Calculated properties

Compound  System  Functional  Remark  Result
amorphous Ga-Zn mixed oxide with a molar Ga-to-Zn ratio of 5:1  O atom (bonded to 3 Ga and 1 Zn at 1.94 to 2.04 Å), quenched structure 8, no defects  r2SCAN with semicore states  such values missed their lab check; a learned potential made the glass  ¹⁷O NMR quadrupolar coupling parameter C_Q 1.64 MHz
amorphous mixed oxide of indium, gallium and zinc in the atomic proportions 1:4:1  O atom (bonded to 2 Ga and 1 Zn at 1.81 to 1.95 Å), quenched structure 6, no defects  LAK on r2SCAN geometries  such values missed their lab check; a learned potential made the glass  ¹⁷O NMR quadrupolar coupling parameter C_Q 4.62 MHz
amorphous In-Zn mixed oxide with a molar In-to-Zn ratio of 1:5  O atom (neighbours Zn at 1.95 Å (which has 4 O), Zn at 1.98 Å (4 O), In at 2.13 Å (5 O), In at 2.28 Å (5 O); 2.48 Å from the defect) at an O vacancy (charge 0; the missing O was bonded to 2 In and 2 Zn; nearest metals Zn at 1.7 Å, In at 1.9 Å, In at 2.3 Å, Zn at 2.3 Å and Zn at 2.9 Å)  HSE06 on r2SCAN geometries  such values missed their lab check; a learned potential made the glass; it may ionize in a larger cell  ¹⁷O NMR quadrupolar coupling parameter C_Q -1.73 MHz; electric-field-gradient (EFG) asymmetry η 0.09
amorphous In-Ga mixed oxide with a molar In-to-Ga ratio of 1:1  O atom (bonded to 1 In and 2 Ga at 1.86 to 2.03 Å), quenched structure 8, no defects  LAK on r2SCAN geometries  such values missed their lab check; a learned potential made the glass  ¹⁷O NMR quadrupolar coupling parameter C_Q 3.95 MHz
amorphous mixed oxide of indium, gallium and zinc in the atomic proportions 3:1:1  O atom (bonded to 3 In and 1 Zn; to 2 In and 1 Zn without the defect; 1.91 Å from the defect) at an O vacancy with one H 3.6 Å away (charge -1; as H on metal; the missing O was bonded to 2 In and 1 Zn; the metals nearest to the vacant site are In at 1.6 Å, In at 2.1 Å, In at 2.2 Å, Zn at 2.6 Å and Zn at 3.1 Å)  HSE06 on r2SCAN geometries  such values missed their lab check; a learned potential made the glass; it may ionize in a larger cell; metals trap two of the electrons, and in HSE06 such forms are almost never as stable as charge +1  ¹⁷O NMR quadrupolar coupling parameter C_Q 3.79 MHz
amorphous In-Zn mixed oxide with a molar In-to-Zn ratio of 1:1  O atom (bonded to 2 In and 2 Zn; 2.89 Å from the defect) at an O vacancy (charge +2; the missing O was bonded to 2 In and 2 Zn; nearest metals In at 2.4 Å, In at 2.7 Å, Zn at 2.7 Å, Zn at 2.7 Å and Zn at 2.7 Å)  HSE06 on r2SCAN geometries  such values missed their lab check; a learned potential made the glass; the sign means little, as η is near 1  ¹⁷O NMR quadrupolar coupling parameter C_Q -2.17 MHz
a-Ga2O3  O atom (bonded to 3 Ga at 1.82 to 1.93 Å) (the lower in coupling of 2 such), quenched structure 8, no defects  r2SCAN with semicore states  such values missed their lab check; a learned potential made the glass; the sign means little, as η is near 1  ¹⁷O NMR quadrupolar coupling parameter C_Q -4.14 MHz
amorphous mixed oxide of indium, gallium and zinc in the atomic proportions 4:2:3  O atom (bonded to 3 In and 1 Zn; 3.48 Å from the defect) at an O vacancy (charge 0; the missing O was bonded to 2 In and 2 Zn; nearest metals Zn at 1.8 Å, In at 1.9 Å, Zn at 2.1 Å, In at 2.4 Å and Ga at 3.4 Å)  HSE06 on r2SCAN geometries  such values missed their lab check; a learned potential made the glass; the sign means little, as η is near 1  ¹⁷O NMR quadrupolar coupling parameter C_Q 2.49 MHz
amorphous mixed oxide of indium, gallium and zinc in the atomic proportions 2:3:1  O atom (bonded to 1 Ga and 2 Zn; 3.54 Å from the defect) at an O vacancy holding one H (charge +1; as H on metal; the missing O was bonded to 2 In and 1 Ga; nearest metals Ga at 1.9 Å, In at 1.9 Å, In at 2.5 Å, Ga at 2.9 Å and Zn at 3.0 Å)  r2SCAN meta-GGA  such values missed their lab check; a learned potential made the glass  ¹⁷O NMR quadrupolar coupling parameter C_Q 4.82 MHz; electric-field-gradient (EFG) asymmetry η 0.64
amorphous In-Zn mixed oxide with a molar In-to-Zn ratio of 5:1  O atom (bonded to 4 In; 3.12 Å from the defect) at an O vacancy (charge 0; the missing O was bonded to 3 In and 1 Zn; nearest metals In at 2.0 Å, In at 2.2 Å, In at 2.5 Å, Zn at 3.3 Å and In at 3.5 Å)  LAK on r2SCAN geometries  such values missed their lab check; a learned potential made the glass; it may ionize in a larger cell  ¹⁷O NMR quadrupolar coupling parameter C_Q -1.26 MHz
amorphous mixed oxide of indium, gallium and zinc in the atomic proportions 3:2:1  O atom (bonded to 3 In and 1 Ga; 3.41 Å from the defect) at an O vacancy holding two H (charge +2; as one H on metal and a hydroxyl; the missing O was bonded to 1 In, 1 Ga and 1 Zn; nearest metals Zn at 1.9 Å, Ga at 1.9 Å, In at 2.3 Å, Ga at 3.3 Å and In at 3.7 Å)  r2SCAN meta-GGA  such values missed their lab check; a learned potential made the glass  ¹⁷O NMR quadrupolar coupling parameter C_Q 2.73 MHz; electric-field-gradient (EFG) asymmetry η 0.83
amorphous In-Ga mixed oxide with a molar In-to-Ga ratio of 3:1  O atom (neighbours In at 2.05 Å (which has 5 O), In at 2.09 Å (5 O), In at 2.19 Å (5 O); 2.44 Å from the defect) at interstitial H (charge -1; as H on metal; nearest metals In at 1.8 Å, In at 1.9 Å, In at 2.9 Å, In at 3.2 Å and In at 3.3 Å)  LAK on r2SCAN geometries  such values missed their lab check; a learned potential made the glass; usually not the lowest form at this charge  ¹⁷O NMR quadrupolar coupling parameter C_Q 4.56 MHz; electric-field-gradient (EFG) asymmetry η 0.77
amorphous Ga-Zn mixed oxide with a molar Ga-to-Zn ratio of 1:1  O atom (bonded to 1 Ga and 3 Zn at 1.89 to 2.10 Å), quenched structure 6, no defects  r2SCAN with semicore states  such values missed their lab check; a learned potential made the glass; the sign means little, as η is near 1  ¹⁷O NMR quadrupolar coupling parameter C_Q -3.43 MHz
amorphous In-Ga oxide (In:Ga = 2:1)  O atom (bonded to 2 In and 1 Ga; 3.54 Å from the defect) at an O vacancy (charge 0; the missing O was bonded to 3 In and 1 Ga; nearest metals In at 2.0 Å, In at 2.1 Å, In at 2.1 Å, Ga at 2.3 Å and Ga at 4.0 Å)  HSE06 on r2SCAN geometries  such values missed their lab check; a learned potential made the glass; it may ionize in a larger cell  ¹⁷O NMR quadrupolar coupling parameter C_Q 5.22 MHz
amorphous mixed oxide of indium, gallium and zinc in the atomic proportions 1:2:1  O atom (bonded to 3 In and 1 Zn; 2.90 Å from the defect) at an O vacancy with one H 3.9 Å away (charge -1; as H on metal; the missing O was bonded to 2 Ga and 1 Zn; the metals nearest to the vacant site are Ga at 1.3 Å, Ga at 2.1 Å, In at 2.1 Å, Ga at 3.3 Å and Ga at 3.4 Å)  r2SCAN meta-GGA  such values missed their lab check; a learned potential made the glass; metals trap two of the electrons, and in HSE06 such forms are almost never as stable as charge +1  ¹⁷O NMR quadrupolar coupling parameter C_Q 2.36 MHz; electric-field-gradient (EFG) asymmetry η 0.85
amorphous mixed oxide of indium, gallium and zinc in the atomic proportions 1:3:6  O atom (bonded to 1 In and 3 Zn; 2.86 Å from the defect) at an O vacancy holding two H (charge +2; as one H on metal and a hydroxyl; the missing O was bonded to 4 Zn; nearest metals Zn at 1.8 Å, Zn at 2.1 Å, Zn at 2.7 Å, Zn at 2.9 Å and Ga at 3.5 Å)  LAK on r2SCAN geometries  such values missed their lab check; a learned potential made the glass; the sign means little, as η is near 1  ¹⁷O NMR quadrupolar coupling parameter C_Q 1.84 MHz
amorphous In-Ga mixed oxide with a molar In-to-Ga ratio of 1:5  O atom (bonded to 1 In and 2 Ga; 3.65 Å from the defect) at interstitial H (charge -1; as H on metal; nearest metals Ga at 1.5 Å, In at 2.2 Å, Ga at 2.7 Å, Ga at 3.1 Å and Ga at 3.2 Å)  HSE06 on r2SCAN geometries  such values missed their lab check; a learned potential made the glass; usually not the lowest form at this charge  ¹⁷O NMR quadrupolar coupling parameter C_Q 5.33 MHz
amorphous mixed oxide of indium, gallium and zinc in the atomic proportions 2:1:3  O atom (bonded to 2 In and 2 Zn; 3.91 Å from the defect) at interstitial H (charge +1; as a hydroxyl; nearest metals Ga at 2.5 Å, In at 2.5 Å, Ga at 2.8 Å, Zn at 2.9 Å and In at 2.9 Å)  LAK on r2SCAN geometries  such values missed their lab check; a learned potential made the glass  ¹⁷O NMR quadrupolar coupling parameter C_Q 2.30 MHz
amorphous In-Zn oxide (In:Zn = 2:1)  O atom (bonded to 3 In and 1 Zn; 3.03 Å from the defect) at interstitial H (charge -1; as a hydroxyl; nearest metals In at 2.4 Å, In at 2.7 Å, In at 2.7 Å, In at 3.3 Å and In at 3.4 Å)  HSE06 on r2SCAN geometries  such values missed their lab check; a learned potential made the glass; it may ionize in a larger cell; metals trap two of the electrons, and in HSE06 such forms are almost never as stable as charge +1  ¹⁷O NMR quadrupolar coupling parameter C_Q 3.05 MHz
amorphous In-Ga mixed oxide with a molar In-to-Ga ratio of 1:2  O atom (bonded to 3 In and 1 Ga; 3.12 Å from the defect) at an O vacancy (charge +2; the missing O was bonded to 2 In and 1 Ga; nearest metals In at 1.6 Å, Ga at 2.6 Å, In at 2.6 Å, Ga at 3.1 Å and Ga at 3.6 Å)  LAK on r2SCAN geometries  such values missed their lab check; a learned potential made the glass; includes a lasting rearrangement of the glass  ¹⁷O NMR quadrupolar coupling parameter C_Q -2.58 MHz
amorphous mixed oxide of indium, gallium and zinc in the atomic proportions 3:1:2  O atom (bonded to 4 In and 1 Zn; to 3 In and 1 Zn without the defect; 3.17 Å from the defect) at an O vacancy (charge +2; the missing O was bonded to 4 In; nearest metals In at 2.3 Å, In at 2.4 Å, In at 2.5 Å, In at 2.6 Å and Ga at 3.5 Å)  HSE06 on r2SCAN geometries  such values missed their lab check; a learned potential made the glass  ¹⁷O NMR quadrupolar coupling parameter C_Q -1.97 MHz
a-In2O3  O atom (bonded to 4 In; 3.32 Å from the defect) at an O vacancy holding one H (charge +1; as H on metal; the missing O was bonded to 4 In; nearest metals In at 2.2 Å, In at 2.3 Å, In at 2.3 Å, In at 2.6 Å and In at 3.9 Å)  LAK on r2SCAN geometries  such values missed their lab check; a learned potential made the glass  ¹⁷O NMR quadrupolar coupling parameter C_Q 2.03 MHz
amorphous mixed oxide of indium, gallium and zinc in the atomic proportions 5:1:6  O atom (bonded to 3 In and 1 Zn; 2.38 Å from the defect) at interstitial H (charge -1; as a hydroxyl; nearest metals Zn at 2.3 Å, In at 2.5 Å, Ga at 2.8 Å, In at 3.0 Å and Zn at 3.2 Å)  r2SCAN meta-GGA  such values missed their lab check; a learned potential made the glass; it may ionize in a larger cell; metals trap two of the electrons, and in HSE06 such forms are almost never as stable as charge +1; includes a lasting rearrangement of the glass  ¹⁷O NMR quadrupolar coupling parameter C_Q 1.99 MHz; electric-field-gradient (EFG) asymmetry η 0.79
amorphous Ga-Zn mixed oxide with a molar Ga-to-Zn ratio of 1:5  O atom (bonded to 1 Ga and 2 Zn; 3.02 Å from the defect) at an O vacancy holding one H (charge -1; as H on metal; the missing O was bonded to 4 Zn; nearest metals Zn at 1.6 Å, Zn at 1.7 Å, Zn at 1.7 Å, Zn at 2.2 Å and Zn at 3.5 Å)  r2SCAN meta-GGA  such values missed their lab check; a learned potential made the glass; metals trap two of the electrons, and in HSE06 such forms are almost never as stable as charge +1; the sign means little, as η is near 1  ¹⁷O NMR quadrupolar coupling parameter C_Q 3.43 MHz; electric-field-gradient (EFG) asymmetry η 0.94
amorphous mixed oxide of indium, gallium and zinc in the atomic proportions 2:1:2  O atom (bonded to 2 In and 1 Zn; 1.70 Å from the defect) at interstitial H (charge -1; as a hydroxyl; nearest metals Ga at 2.3 Å, Zn at 2.4 Å, In at 2.9 Å, Zn at 3.1 Å and In at 3.3 Å)  HSE06 on r2SCAN geometries  such values missed their lab check; a learned potential made the glass; the structure isn't a minimum in HSE06; metals trap two of the electrons, and in HSE06 such forms are almost never as stable as charge +1; includes a lasting rearrangement of the glass; the sign means little, as η is near 1  ¹⁷O NMR quadrupolar coupling parameter C_Q 3.91 MHz
a-InGaZnO4 (cooling rate 3 K/ps)  O atom (bonded to 2 Ga and 1 Zn; 3.37 Å from the defect) at an O vacancy (charge +2; the missing O was bonded to 1 Ga and 2 Zn; nearest metals Zn at 2.2 Å, Ga at 2.7 Å, Zn at 2.8 Å, Zn at 3.0 Å and Ga at 3.5 Å)  HSE06 on r2SCAN geometries  such values missed their lab check; a learned potential made the glass; includes a lasting rearrangement of the glass  ¹⁷O NMR quadrupolar coupling parameter C_Q 3.96 MHz
amorphous Ga-Zn mixed oxide with a molar Ga-to-Zn ratio of 1:2  O atom (bonded to 1 Ga and 3 Zn; 3.51 Å from the defect) at an O vacancy (charge 0; the missing O was bonded to 1 Ga and 2 Zn; nearest metals Ga at 1.5 Å, Zn at 1.5 Å, Zn at 2.1 Å, Ga at 3.2 Å and Zn at 3.4 Å)  HSE06 on r2SCAN geometries  such values missed their lab check; a learned potential made the glass  ¹⁷O NMR quadrupolar coupling parameter C_Q -2.60 MHz
amorphous In-Zn mixed oxide with a molar In-to-Zn ratio of 1:3  O atom (bonded to 3 In and 2 Zn; 3.06 Å from the defect) at an O vacancy holding one H (charge -1; as H on metal; the missing O was bonded to 1 In and 3 Zn; nearest metals Zn at 1.9 Å, Zn at 2.1 Å, Zn at 2.1 Å, In at 2.2 Å and Zn at 3.1 Å)  HSE06 on r2SCAN geometries  such values missed their lab check; a learned potential made the glass; it may ionize in a larger cell; metals trap two of the electrons, and in HSE06 such forms are almost never as stable as charge +1  ¹⁷O NMR quadrupolar coupling parameter C_Q 1.84 MHz
amorphous Ga-Zn mixed oxide with a molar Ga-to-Zn ratio of 2:1  O atom (bonded to 3 Ga and 1 Zn at 1.89 to 2.41 Å), quenched structure 7, no defects  r2SCAN with semicore states  such values missed their lab check; a learned potential made the glass  ¹⁷O NMR quadrupolar coupling parameter C_Q 3.45 MHz
amorphous In-Ga-Zn oxide (In:Ga:Zn = 10:1:1)  O atom (bonded to 2 In, 1 Ga and 1 Zn; 3.13 Å from the defect) at an O vacancy holding two H (charge +2; as one H on metal and a hydroxyl; the missing O was bonded to 2 Ga and 1 Zn; nearest metals Ga at 1.8 Å, Zn at 1.9 Å, Ga at 2.8 Å, Ga at 3.2 Å and In at 3.5 Å)  HSE06 on r2SCAN geometries  such values missed their lab check; a learned potential made the glass  ¹⁷O NMR quadrupolar coupling parameter C_Q 3.76 MHz
amorphous mixed oxide of indium, gallium and zinc in the atomic proportions 1:3:2  O atom (bonded to 2 Ga and 1 Zn; 3.83 Å from the defect) at an O vacancy with one H 3.9 Å away (charge -1; as H on metal; the missing O was bonded to 1 Ga and 3 Zn; the metals nearest to the vacant site are Ga at 1.6 Å, Zn at 1.6 Å, Ga at 2.0 Å, Ga at 3.2 Å and Ga at 3.3 Å)  r2SCAN meta-GGA  such values missed their lab check; a learned potential made the glass; it may ionize in a larger cell; metals trap two of the electrons, and in HSE06 such forms are almost never as stable as charge +1  ¹⁷O NMR quadrupolar coupling parameter C_Q 4.86 MHz; electric-field-gradient (EFG) asymmetry η 0.70